| compound | symmetry | case | theory | remark | result |
|---|---|---|---|---|---|
| rock-salt ThC | - | - | PBEsol + spin-orbit coupling | - | ħω_p 3.8 eV; ⟨v_F²⟩^(1/2) 0.37 ×10⁶ m/s; Fermi-level density of states g(EF) summed over spin 0.77 per eV per atom; Eliashberg coupling constant λ 0.90; electron-phonon coupling parameter for transport 1.01; phonon energy ħω where cumulative λtr(ω) reaches λtr/2 34 meV |
| HfTi₂Ni₃PdAs₄ | Pm | hole transport | HSE06 + spin-orbit coupling | - | thermoelectric power (TEP) at 300 K with doping of 1e+18 per cubic centimetre -13 uV/K; thermoelectric power (TEP) at 300 K with doping of 1e+19 per cubic centimetre -12 uV/K; thermoelectric power (TEP) at 300 K with doping of 1e+20 per cubic centimetre -7 uV/K; thermoelectric power (TEP) at 300 K with doping of 1e+21 per cubic centimetre 33 uV/K |
| BaSrGe | Pnma | - | r²SCAN + spin-orbit coupling | The undoped crystal's own electrons and holes change the coefficient by 10 μV/K or more up to 10¹⁸ per cm³ at 300 K, up to 10¹⁹ at 600 K and up to 10²⁰ at 900 K, and the second set's often at heavier doping and lower temperature too. Those values, of which some even have their sign reversed, hang on the gap, and on giving electrons and holes the same relaxation time. r2SCAN usually makes a gap too narrow. HSE06 gives these bands a gap of 0.36 eV | thermopower of the undoped material at 300 K assuming DOS-proportional scattering -230 uV/K; thermopower of the undoped material at 600 K assuming DOS-proportional scattering -131 uV/K; thermopower of the undoped material at 900 K assuming DOS-proportional scattering -100 uV/K |
| YB12 | Fm-3m | - | DFT (r2SCAN) | - | energy of the highest-frequency phonon mode 130 meV |
| Sr₂Bi₂O₂Se₃ | C2/m | temp. 600 K | DFT (r2SCAN) | - | frequency at 50% cumulative lattice thermal conductivity 41 cm-1; frequency at 90% cumulative lattice thermal conductivity 316 cm-1 |
| NaAl(CO3)(OH)2 | Imma | - | DFT (r2SCAN) | - | strongest IR peak position 3384 cm-1; highest infrared intensity among the vibrational modes 1946 km/mol; total IR intensity 8485 km/mol; max. polar LO freq. 3470 cm-1 |
| K₂EuF₆ | Immm | temp. 300 K | DFT (r2SCAN) | - | median heat-carrier MFP 14 nm; median group velocity vg of the heat carriers 2.2 km s⁻¹; median phonon lifetime (heat-carrying modes) 5.4 ps |
| Na2SrMg(PO4)2 | C2/c | electrons | r²SCAN + spin-orbit coupling | - | thermoelectric power (TEP) at 300 K with doping of 1e+18 per cubic centimetre -397 uV/K; thermoelectric power (TEP) at 300 K with doping of 1e+19 per cubic centimetre -207 uV/K; thermoelectric power (TEP) at 300 K with doping of 1e+20 per cubic centimetre -65 uV/K |
| La₂O(CN₂)₂ | C2/c | - | DFT (r2SCAN) | - | square root of the per-axis mean-square displacement (MSD) of La at 0 K 0.034 angstrom; square root of the per-axis mean-square displacement (MSD) of C at 0 K 0.058 angstrom; square root of the per-axis mean-square displacement (MSD) of O at 0 K 0.059 angstrom; square root of the per-axis mean-square displacement (MSD) of N at 0 K 0.065 angstrom |
| MgZn₂(AsO₄)₂ | P2₁/c | - | DFT (r2SCAN) | - | closest As–O contact distance 1.68 angstrom; closest Zn–O contact distance 1.96 angstrom; closest Mg–O contact distance 2.02 angstrom |
| Al₅C₃N | P6₃/mmc | - | r²SCAN + spin-orbit coupling | - | undoped a-axis Seebeck coefficient at 900 K -708 uV/K |
| Bi12VO20 | I23 | - | r²SCAN+U | without LO-TO splitting | highest-frequency Γ mode without LO–TO splitting 757 cm-1 |
| Ba₂MoO₅ | Pna2₁ | temp. 300 K | DFT (r2SCAN) | - | κL along a 1.2 W m⁻¹ K⁻¹; lattice contribution to the b-axis thermal conductivity 1.2 W m⁻¹ K⁻¹; lattice part of the thermal conductivity along c 1.8 W m⁻¹ K⁻¹ |
| Mg(BF4)F | C2/c | holes | r²SCAN + spin-orbit coupling | The holes are so heavy that they may hop rather than move in bands, which the calculation assumes | thermoelectric power (TEP) at 300 K with doping of 1e+18 per cubic centimetre 849 uV/K; thermoelectric power (TEP) at 300 K with doping of 1e+19 per cubic centimetre 650 uV/K; thermoelectric power (TEP) at 300 K with doping of 1e+20 per cubic centimetre 452 uV/K; thermoelectric power (TEP) at 300 K with doping of 1e+21 per cubic centimetre 252 uV/K |
| MnInO₃ | P6₃cm | temp. 300 K | r²SCAN+U | - | phonon frequency below which 50% of the heat is carried for a grain size of 100 nm 83 cm-1; phonon frequency below which 90% of the heat is carried for a grain size of 100 nm 231 cm-1 |
| PtS₂ | R3̄m | temp. 600 K | r²SCAN+rVV10 | - | third-order anharmonic force in classically sampled thermal configurations as a percent of the harmonic force 18; four-phonon percentage of the total scattering rate of heat-carrying phonons 10; percentage of lattice thermal conductivity from wave-like tunnelling 0.00 |
| alpha-TiNI | Pmmn | at 600 K | r²SCAN+rVV10 | - | median phonon group velocity (heat-carrying modes, κ_max direction) 2.3 km s⁻¹; median lifetime of the phonons responsible for heat conduction along the easiest heat-flow direction 4.0 ps |
| Zn(NO₃)₂·2H₂O | P2₁/c | n-type conduction | r²SCAN + spin-orbit coupling | The electrons are so heavy that they may hop rather than move in bands, which the calculation assumes | thermoelectric power (TEP) at 900 K with doping of 1e+18 per cubic centimetre -825 uV/K; thermoelectric power (TEP) at 900 K with doping of 1e+19 per cubic centimetre -626 uV/K; thermoelectric power (TEP) at 900 K with doping of 1e+20 per cubic centimetre -428 uV/K; thermoelectric power (TEP) at 900 K with doping of 1e+21 per cubic centimetre -226 uV/K |
| Ca2ZnMoO6 | P21/c | - | DFT (r2SCAN) | - | average self-force constant of Ca 122 N/m; average self-force constant of Zn 127 N/m; average self-force constant of Mo 553 N/m; average self-force constant of O 192 N/m |
| CuZn₂AlS₄ | I4̄2m | - | DFT (r2SCAN) | - | electron–LO-phonon coupling constant αe 0.455; binding energy of the electron polaron 20 meV; m*_pol (electron) 0.24 m_0; hole Fröhlich coupling constant 1.04; hole-polaron binding energy Eb 46 meV; average longitudinal optical (LO) phonon energy 44 meV |
| LiGaRh₄O₈ | F4̄3m | - | DFT (r2SCAN) | - | peak center of the strongest Raman line 578 cm-1; area fraction of the most intense Raman line in per cent 42; Raman scattering efficiency of the most intense mode 2500 ×10⁻⁹ per cm per sr; sum of the scattering efficiencies of all Raman lines 5900 ×10⁻⁹ per cm per sr; Tr(ε∞)/3 6.56 |
| BaBi₂Ga₂O₇ | C2 | - | DFT (r2SCAN) | - | peak center of the strongest Raman line 558 cm-1; area fraction of the most intense Raman line in per cent 23; Raman scattering efficiency of the most intense mode 200 ×10⁻⁹ per cm per sr; sum of the scattering efficiencies of all Raman lines 880 ×10⁻⁹ per cm per sr; Tr(ε∞)/3 3.70 |
| In7S10 | R32 | at 600 K | r²SCAN+rVV10 | - | third-order anharmonic force in classically sampled thermal configurations as a percent of the harmonic force 27; four-phonon percentage of the total scattering rate of heat-carrying phonons 27; percentage of lattice thermal conductivity from wave-like tunnelling 33 |
| Ga₃AlN₄ | Pm | - | DFT (r2SCAN) | - | mean coefficient of linear thermal expansion at 1000 K 5.8 ×10⁻⁶ K⁻¹; mean coefficient of linear thermal expansion at 1300 K 6.0 ×10⁻⁶ K⁻¹ |
| Ag(O2)F | Cmcm | - | r²SCAN+rVV10 | without LO-TO splitting | highest-frequency Γ mode without LO–TO splitting 1497 cm-1 |
| orthorhombic SiSe₂ | - | - | r²SCAN+rVV10 | - | mean coefficient of linear thermal expansion at 100 K 28.0 ×10⁻⁶ K⁻¹; mean coefficient of linear thermal expansion at 200 K 29.0 ×10⁻⁶ K⁻¹; mean coefficient of linear thermal expansion at 300 K 30.0 ×10⁻⁶ K⁻¹ |
| AgNiF₆ | R3̄ | - | r²SCAN+U | - | silver phonon band centre 186 cm-1; nickel phonon band centre 318 cm-1; fluorine phonon band centre 287 cm-1 |
| Co₆Ge₂B | Amm2 | - | DFT (PBEsol) | - | spin-resolved plasma frequency ωp (each spin) 1.4 eV; single-spin density of states at the Fermi energy 0.51 per eV per atom; electron–phonon coupling constant λ for each spin channel 0.56; electron–phonon transport coupling constant λtr for carriers of either spin 0.69 |
| Na6ZnS4 | P63mc | at 300 K | DFT (r2SCAN) | - | κL along a 1.5 W m⁻¹ K⁻¹; lattice contribution to the b-axis thermal conductivity 1.5 W m⁻¹ K⁻¹; lattice part of the thermal conductivity along c 1.7 W m⁻¹ K⁻¹ |
| GdRe₄Si₂ | Pnnm | - | DFT (r2SCAN) | - | average self-force constant of Gd 145 N/m; average self-force constant of Re 298 N/m; average self-force constant of Si 233 N/m |
| Sr₃La₄O₉ | R3 | - | DFT (r2SCAN) | - | strongest IR peak position 285 cm-1; highest infrared intensity among the vibrational modes 3876 km/mol; total IR intensity 13709 km/mol; max. polar LO freq. 598 cm-1 |
| BeCdSn2P4 | I-4 | - | HSE06 + spin-orbit coupling | - | undoped electrical conductivity over relaxation time at 900 K 0.00048 ×10¹⁸ per Ω m s |